DFT results

- normal spinel magnesium gallate, bismuth incorporated on the magnesium sublattice, 1 out of 4: vdW-DF-cx energy of substitution 6.8 eV
- Ga3PAsSb [P3m1], tin incorporated on the gallium sublattice (next to 1 As and 3 P), 1 out of 12: DFT (PBE) (remark: doubtful) energy of substitution 0.9 eV
- Sc2InN3 [Immm], sulfur incorporated on the nitrogen sublattice (site 1 of 2), 1 out of 15: DFT (PBE) (remark: doubtful: it includes the strain energy of another functional's geometry) energy of substitution 1.2 eV
- SnSi5C6 [P3m1], P substituting for Si (site 5 of 5), 1 in 15: RPBE (remark: doubtful: it includes the strain energy of another functional's geometry) energy of substitution 2.2 eV
- germanium nitride [I-43d], oxygen incorporated on the nitrogen sublattice, 1 out of 16: r²SCAN+D3(BJ) (remark: doubtful: it includes the strain energy of another functional's geometry) energy of substitution -0.2 eV
- Pb2Bi2Te5 [P-3m1], indium incorporated on the lead sublattice, 1 out of 8: r2SCAN meta-GGA (remark: doubtful: it includes the strain energy of another functional's geometry) energy of substitution 0.3 eV
- Pt5Au3 [I4/mmm], silver incorporated on the gold sublattice (next to 4 Au and 8 Pt), 1 out of 12: DFT (PBE) energy of substitution -0.2 eV
- Nb3B2 [P4/mbm], tungsten incorporated on the niobium sublattice (6-fold site), 1 out of 18: DFT (PBE) energy of substitution 0.5 eV
- 211 MAX phase vanadium aluminum carbide, nitrogen incorporated on the carbon sublattice, 1 out of 8: PET-MAD-S 1.6 (machine-learned potential) energy of substitution -1.3 eV
- HfZrSi2O8 [I-4], P substituting for O (site 1 of 2), 1 in 16: r2SCAN meta-GGA (remark: doubtful: it includes the strain energy of another functional's geometry) energy of substitution 8.6 eV
- LaP3O9 [C2221], N substituting for O (site 4 of 5), 1 in 18: PBEsol+D3 (remark: doubtful: it includes the strain energy of another functional's geometry) energy of substitution 4.9 eV
- RuNiGe2 [Pmn21], platinum incorporated on the ruthenium sublattice, 1 out of 8: DFT (PBEsol) energy of substitution 0.0 eV
- Ta2Se [P4/nmm], niobium incorporated on the tantalum sublattice (8-fold site), 1 out of 16: vdW-DF-C09 (remark: doubtful: it includes the strain energy of another functional's geometry) energy of substitution -0.3 eV
- WMoTe4 [P-6m2], scandium incorporated on the molybdenum sublattice, 1 out of 4: rev-vdW-DF2 (remark: doubtful) energy of substitution -0.5 eV
- Ta6GeSi [Pm-3], As substituting for Si, 1 in 4: DFT (PBEsol) energy of substitution 0.3 eV
- demicheleite-(Br) (bismuth sulfobromide), lead incorporated on the bismuth sublattice, 1 out of 8: PBE+D3(BJ) energy of substitution 0.9 eV